Formula & Space group & Method & Result \\
\hline
aluminum plutonium americium oxide Al$_2$PuAmO$_6$ & I$\bar{4}$2m, #121 & r2SCAN+U & distance between the nearest aluminum and oxygen atoms 1.89 Å; distance between the nearest americium and oxygen atoms 2.47 Å; distance between the nearest plutonium and oxygen atoms 2.47 Å \\
yttrium sulfide YS$_2$ & Pnma, #62 & r²SCAN & NN S–S separation 2.10 Å; distance between the nearest yttrium and sulfur atoms 2.78 Å \\
Zr4Pd3Pt & Pm & r²SCAN & distance between the nearest zirconium and palladium atoms 2.76 Å; distance between the nearest zirconium and platinum atoms 2.77 Å \\
ruthenium chromium germanide Ru$_2$CrGe & P4/mmm, #123 & r²SCAN & distance between the nearest ruthenium and chromium atoms 2.59 Å; distance between the nearest ruthenium and germanium atoms 2.59 Å \\
K5SiO4(OH) & C2/m & r²SCAN & distance between the nearest hydrogen and oxygen atoms 0.96 Å; distance between the nearest silicon and oxygen atoms 1.65 Å; distance between the nearest potassium and oxygen atoms 2.59 Å \\
lead cadmium bromide Pb$_2$CdBr$_6$ & P$\bar{3}$, #147 & r2SCAN+rVV10 & distance between the nearest cadmium and bromine atoms 2.79 Å; distance between the nearest lead and bromine atoms 2.99 Å \\
FeAl2 & Fd-3m & r²SCAN & distance between the nearest iron and aluminum atoms 2.43 Å \\
sodium uranium zirconium sulfide Na$_2$UZr$_2$S$_6$ & C2/m, #12 & r²SCAN & distance between the nearest zirconium and sulfur atoms 2.61 Å; distance between the nearest uranium and sulfur atoms 2.75 Å; distance between the nearest sodium and sulfur atoms 2.82 Å \\
Sr$_3$Mg$_4$Au$_4$ intermetallic & Immm, #71 & r²SCAN & distance between the nearest magnesium and gold atoms 2.79 Å; distance between the nearest strontium and gold atoms 3.25 Å \\
potassium strontium mercury chloride K$_2$SrHgCl$_6$ & R3, #146 & r2SCAN+rVV10 & distance between the nearest mercury and chlorine atoms 2.65 Å; distance between the nearest strontium and chlorine atoms 2.83 Å; distance between the nearest potassium and chlorine atoms 3.06 Å \\
chromium zirconium oxide CrZrO$_4$ & P1, #1 & r2SCAN+U & distance between the nearest chromium and oxygen atoms 1.79 Å; distance between the nearest zirconium and oxygen atoms 2.02 Å \\
LaNi$_2$Al intermetallic & R$\bar{3}$m, #166 & r²SCAN & distance between the nearest nickel and aluminum atoms 2.45 Å; distance between the nearest lanthanum and nickel atoms 2.84 Å \\